compound  system  functional  remark  result
(110)-oriented silicon in which every top surface atom carries one H atom  etch step (*Si)(*SiH)2SiF + HCl(g) → (*Si)(*SiH)SiClF + *SiH2 (HCl breaking the Si-Si chain bond), 1.25 nm² cell  r2SCAN+rVV10  -  Si-Cl distance at the transition state (a bond that the reaction forms) 2.57 Å; Si-H distance at the transition state (a bond that the reaction forms) 1.69 Å; Cl-H distance at the transition state (a bond that the reaction breaks) 1.86 Å; Si-Si distance at the transition state (a bond that the reaction breaks) 2.72 Å; lower bound on the transition state's imaginary frequency 469 cm-1
bare TiN(100) surface  reaction Si(nPr)Cl3 → Si(nPr)Cl2* + Cl* (Si(nPr)Cl3 = trichloro(propyl)silane), 1.16 nm² cell  r2SCAN+rVV10  -  Si-Cl distance at the transition state (a bond that the reaction breaks) 3.44 Å; lower bound on the transition state's imaginary frequency 42 cm-1; zero-point correction to the transition-state energy (relative to the separated reactants) 0.01 eV
α-cristobalite SiO2(101) with 4.9 single silanols per nm²  etch step (*O)3SiH + HCl(g) → (*O)3SiCl + H2(g) (HCl replacing H), 1.63 nm² cell  r2SCAN+rVV10  -  Si-Cl distance at the transition state (a bond that the reaction forms) 2.85 Å; H-H distance at the transition state (a bond that the reaction forms) 0.84 Å; Cl-H distance at the transition state (a bond that the reaction breaks) 1.82 Å; Si-H distance at the transition state (a bond that the reaction breaks) 1.74 Å; lower bound on the transition state's imaginary frequency 484 cm-1
Cl-covered Ge(111)  reaction SiH3(g) + Cl* → SiH3Cl(g) (abstraction by a radical) at a surface Ge atom, 1.25 nm² cell  r2SCAN+rVV10  -  Si-Cl distance at the transition state (a bond that the reaction forms) 2.90 Å; Ge-Cl distance at the transition state (a bond that the reaction breaks) 2.22 Å; lower bound on the transition state's imaginary frequency 413 cm-1
bare Ru(0001)  reaction SiMe3Cl → SiC2H6* + CH3* + Cl* (SiMe3Cl = chlorotrimethylsilane), 1.01 nm² cell  r2SCAN+rVV10  -  Si-Cl distance at the transition state (a bond that the reaction breaks) 2.42 Å; lower bound on the transition state's imaginary frequency 165 cm-1
H-terminated 4H-SiC(0001) (one H per surface Si atom)  reaction Si-H* + MoOCl4 → Si-Cl* + MoHOCl3, 0.98 nm² cell  r2SCAN+rVV10  on the hexagonally stacked one of this polytype's two terraces  Si-Cl distance at the transition state (a bond that the reaction forms) 2.65 Å; Mo-H distance at the transition state (a bond that the reaction forms) 1.96 Å; Si-H distance at the transition state (a bond that the reaction breaks) 1.83 Å; lower bound on the transition state's imaginary frequency 190 cm-1